Simulation summary

DFT (r2SCAN) gives a Zn atom (bonded to 4 O; 3.84 Å from the defect) at interstitial H (charge +1; as a hydroxyl; nearest metals Ga at 2.5 Å, Zn at 2.6 Å, Zn at 2.6 Å, Ga at 2.7 Å and In at 2.7 Å) in amorphous In-Ga-Zn oxide (In:Ga:Zn = 1:1:2) (remark: not checked against measurements; a learned potential made the glass; without the cell's charged background, about 0.2 eV higher per unit of positive charge; with the core hole its sign may differ) an initial-state Zn 1s binding energy relative to the average for zinc in the defect-free film of -0.04 eV and an initial-state zinc 1s core-electron binding energy minus that of the same atom without the defect of 0.00 eV.

LAK on r²SCAN geometries gives a Ga atom (neighbours O at 1.81, 1.86, 2.09 and 2.10 Å; nearest metal Zn at 2.92 Å; 1.85 Å from the defect) with the most spin in its sphere at an O vacancy (charge +1; the missing O was bonded to 2 In, 1 Ga and 1 Zn; nearest metals Ga at 1.8 Å, In at 2.3 Å, In at 2.4 Å, Zn at 2.5 Å and Ga at 3.2 Å) in amorphous indium gallium zinc oxide with an atomic ratio of In:Ga:Zn = 2:1:3 (remark: not checked against measurements; a learned potential made the glass; it may ionize in a larger cell; the isotropic part lacks core polarization; this form is never the stable one in HSE06) a ⁶⁹Ga isotropic HFC constant of 1089 MHz, a smallest-magnitude principal value of the ⁶⁹Ga hyperfine tensor of 1044 MHz, a ⁶⁹Ga hyperfine coupling Ayy (intermediate-magnitude principal value) of 1049 MHz and a ⁶⁹Ga hyperfine coupling Azz (largest-magnitude principal value) of 1173 MHz.

hybrid DFT (HSE06) predicts that wurtzite ZnO with Ga on 8.33% of the cation sites and compensating vacancies on 4.17% of the cation sites (stress-free, one quasi-random Zn42Ga4O48 cell, single domain) (remark: not checked against measurements) has an e33 of 1.17 C m⁻², an e31 of -0.54 C m⁻², an e15 of -0.41 C m⁻² and an e31,eff of a substrate-clamped thin film of -1.09 C m⁻².

rev-vdW-DF2//r²SCAN+rVV10 gives NO adsorbed on β-Si3N4(0001) with 6.0 F and 6.0 NH per nm² (coverage 0.67 per nm², intact) (remark: not checked against measurements) an E_ads (negative for stable adsorption) of -0.18 eV.

DFT (r2SCAN) predicts that W migration by the interstitial mechanism in CoSi2 (Fm-3m) has a Bader charge on W at the saddle point of 0.01 e, a μ(W) at the transition state of 0.0 Bohr magnetons, a V_rel (saddle point) of 15.3 Å3, a shortest W–Si separation in the transition-state geometry of 2.35 Å and a shortest W–Co separation in the transition-state geometry of 2.81 Å.

RPBE at r²SCAN's lattice predicts that the B_Si–Sb_Si complex in Si (charge 0, C3v symmetry) has a B–Si separation averaged over 3 neighbours of the defect's boron atom (64-site supercell, single-k-point sampling) of 2.073 Å.

transition-state theory on HSE06-D3(BJ)//r²SCAN+rVV10 gives HfI4 adsorbed on a full inhibitor layer of acetic acid (bound by AcOH + OH* → C2H3O2* + H2O; 3.4 per nm²), less one molecule per cell, on amorphous SiO2 with 4.1 OH per 100 Å² of surface (1.45 nm² cell, gas at 10 Pa) (remark: not checked against measurements; one patch of a glass that a learned potential made; the slab has a lower form; with estimated vibrations) a log10 of the fractional coverage of physisorbed or chemisorbed intact molecules in equilibrium with the gas at 250 °C, not counting reactions of 0.0.

DFT (r2SCAN) predicts that a suspended 0.82 nm diameter [110]-oriented nanowire of MoSi2 (I4/mmm, #139) (18 atoms per repeat, as Mo6Si12) (remark: magnetic here, unlike the bulk, perhaps spuriously; functionals differ widely on its moments; its moments gain little, and may vanish with more k-points) has a density of states at the Fermi level of 0.461 states/(eV atom).

LAK on r²SCAN geometries predicts that an O atom (bonded to 2 In, 1 Ga and 1 Zn; 3.68 Å from the defect) at interstitial H (charge -1; as H on metal; nearest metals Zn at 1.6 Å, In at 1.9 Å, In at 2.4 Å, In at 3.1 Å and In at 3.2 Å) in amorphous In-Ga-Zn oxide (In:Ga:Zn = 4:2:3) (remark: such values missed their lab check; a learned potential made the glass; usually not the lowest form at this charge; includes a lasting rearrangement of the glass) has a C_Q (e²qQ/h) of ¹⁷O of -1.64 MHz.

RPBE//rev-vdW-DF2 gives the reaction CH2CHCHC* → CHCHCHC* + H* on Ir(111) (remark: not checked against measurements) a reaction energy with each species adsorbed separately of 0.05 eV.

LDA on r²SCAN+rVV10 geometries predicts that Zr substituting for Hf at the 180° domain wall on (100) in ferroelectric orthorhombic (Pca2_1) Hf0.5Zr0.5O2 (with the tetragonal pattern reversed and the polar layers in register, cations ordered in planes that alternate along c, charge 0, defect at (0, 0, 0) of the non-polar parent's cell, one defect per 51 Å² of wall, wall moving with oxygen crossing the cation plane) (remark: not checked against measurements) has an easier-direction activation barrier for a domain-wall step across the defect of 0.089 eV, an Ea for the wall step through the defect, harder direction of 0.104 eV, an overall energy barrier for the domain wall to pass the defect, easier direction of 0.165 eV, an overall energy barrier for the domain wall to pass the defect, harder direction of 0.171 eV and a clean-wall barrier for an equal wall area of 0.138 eV.

r²SCAN+rVV10//rev-vdW-DF2 predicts that the reaction Mo(NH2)I* → MoI* + NH2* on Mo/N-terminated β-Mo2N(001) (remark: the same calculation in rev-vdW-DF2 missed its lab check; the program warned about an electronic state) has a forward activation barrier from the adsorbed reactant of 1.16 eV.

rev-vdW-DF2//r²SCAN+rVV10 predicts that acetylacetone (enol) adsorbed on bare rutile TiO2(110) (coverage 0.87 per nm², reacted: split into C5H7O2 (on Ti) and H (on O), 1 O-H bond opened) (remark: depends on the slab's thickness; other products may be lower) has a reaction energy for chemisorption from the gas, with reaction at the surface (negative = exothermic) of -1.89 eV.

PBE0-D3(BJ) predicts that the gas-phase reaction InH2(NEtMe) → InH + HNEtMe has an absolute wavenumber of the transition state's imaginary normal mode of 1223 cm-1, an In-H distance of the breaking bond at the TS of 1.771 Å, an In-N distance of the breaking bond at the TS of 2.232 Å and an internuclear distance of the partially formed N-H bond in the activated complex of 1.680 Å.

hybrid DFT (HSE06) predicts that nitrogen substituting for oxygen in amorphous indium gallium zinc oxide (In:Ga:Zn = 2:1:1) (remark: a learned potential made the glass; not checked against measurements, and a related check on crystals missed; a single hole may be bound too weakly) has a σ of ε(+1/0) over sites of 0.41 eV, a σ of ε(0/-1) over sites of 0.37 eV, a SD over sites of the (+1/0) CTL above the VBM of 0.40 eV and a SD over sites of the (0/-1) CTL above the VBM of 0.39 eV.

harmonic transition-state theory on r²SCAN+rVV10//rev-vdW-DF2 predicts that the elementary step AlFI2* → AlI2* + F* at the Al/Co-terminated (110) surface of CoAl (remark: the same calculation in rev-vdW-DF2 missed its lab check on barriers; a bond is so stretched that an adsorbate may be little more than its pieces; the energy of spin polarization is rev-vdW-DF2's; the barrier may be too low, as DFT didn't follow the whole path; the slab's lower magnetic state isn't used) has a lg(k_rev/s⁻¹) at 300 °C, site-normalised, unit coverages of 4.8.

HSE06 ΔSCF gives a Hf atom (bonded to 6 O at 2.04 to 2.30 Å and 1 H at 2.07 Å; bonded to the added H; 1.4 Å into the monoclinic HfO2 from the interface) at an O vacancy with added 2 H (charge +2; 0.9 Å into the monoclinic HfO2 from the interface) in a stack of monoclinic HfO2(001) on amorphous SiO2 (remark: atoms' shifts narrowly missed their lab check; one small model of the interface; the frozen core made Hf's shifts 21% too large in test molecules) a ΔEB(Hf 4f) relative to the average inside defect-free monoclinic HfO2 of 1.50 eV.

HSE06 on r²SCAN+rVV10 geometries gives Y_Al substitutional defect at the 180° DW on (21-30) in wz-AlN (an IDB* with a kink every 2½ cells, whose step moves those kinks, at +4% biaxial strain across the polar axis, charge 0, one defect per 83 Å² of wall) (remark: not checked against measurements) an easier-direction activation barrier for a domain-wall step across the defect of 0.484 eV, an Ea for the wall step through the defect, harder direction of 0.501 eV, an overall energy barrier for the domain wall to pass the defect, easier direction of 0.844 eV, an overall energy barrier for the domain wall to pass the defect, harder direction of 0.886 eV and a clean-wall barrier for an equal wall area of 0.654 eV.

PBE0-D3(BJ)//ωB97X-D3(BJ) predicts that the gas-phase reaction Ti(N(CH3)2)4 + SiH(NH2)3 → TiH(N(CH3)2)3 + Si(NH2)3(N(CH3)2) (second reactant: a molecular model of a hydride on nitride; surface modeled: silicon nitride) (remark: not checked against measurements) has a 298 K reaction enthalpy of 28.6 kJ/mol.

transition-state theory on HSE06-D3(BJ)//r²SCAN+rVV10 predicts that the reaction O-H* + Ru(cymene)(chd) → O-Ru(chd)(cymene·H)* (Ru(cymene)(chd) = (1,3-cyclohexadiene)(p-cymene)ruthenium) on amorphous Al2O3 with 7.2 OH per nm² (1.11 nm² cell, gas at 10 Pa) (remark: r2SCAN+rVV10 missed its lab check on sticking probabilities; a lower path may exist; an approximate top, which may be no true saddle; crowded by its periodic images; includes a surface proton's move; one patch of a glass that a learned potential made; the product can fall back, so it assumes a further step that takes 1 s; the slab has a lower form) has a log10(net TOF / s⁻¹) at 150 °C, without competing reactions of -18.6, a log10(net TOF / s⁻¹) at 250 °C, without competing reactions of -17.2, a log10(net TOF / s⁻¹) at 350 °C, without competing reactions of -16.9 and a log10(net TOF / s⁻¹) at 450 °C, without competing reactions of -16.8.

r²SCAN+rVV10 gives the reaction O-H* + GaMe3 → O-GaMe2* + CH4 (first ligand exchange) on hydroxylated monoclinic ZrO2(-111) with 4.5×10¹⁴ cm⁻² bridging OH groups (1.33 nm² cell) a Bader charge of the reacting H atom at the transition state of 0.43 e, a Bader charge of the reacting Ga atom at the transition state of 1.47 e and a Bader charge of the reacting C atom at the transition state of -0.49 e.

hybrid DFT (HSE06) predicts that Sb adatom on a freestanding 1T-phase HfS2 monolayer (remark: such values missed their lab check) has an E(2+/1+) - E_VBM of 0.84 eV, an E_CBM - E(2+/1+) of 1.34 eV, a (+2/+1) transition level referenced to vacuum of -6.21 eV, an E(1+/0) - E_VBM of 1.58 eV, an E_CBM - E(1+/0) of 0.60 eV and a (+1/0) transition level referenced to vacuum of -5.48 eV.

PBE0-D3(BJ)//ωB97X-D3(BJ) gives the gas-phase dissociative ionization e⁻ + SnH3Et → SnH2Et + H⁺ + 2 e⁻ (remark: not checked against measurements) an Eth (thermochemical, 0 K) of 16.73 eV.

B3LYP-D4/C-PCM with no outer waters gives C3H2O4(2−) (solvent: water) (singlet; ligand, in any protonation state: malonate) a highest ν_harm of 3112 cm-1.